(001) BiS$_2$ surface (space group C2/m, no. 12), 13.2 Å film by WC => E$_{vac}$ − E$_{CBM}$ 3.80 eV
BaZn2P2 (space group I4/mmm), (100) surface, 7.9 Å film by PBEsol => E$_{vac}$ − E$_{CBM}$ 3.60 eV
(11$\bar{2}$0) ordered Cd$_{0.4}$Zn$_{0.6}$S$_{0.6}$Te$_{0.4}$ surface (space group R3m, no. 160), 4.2 Å film by PBE => E$_{vac}$ − E$_{CBM}$ 3.40 eV
(010) Al$_3$BP$_4$ surface (space group Cm, no. 8), 5.6 Å film by PBE => E$_{vac}$ − E$_{CBM}$ 4.78 eV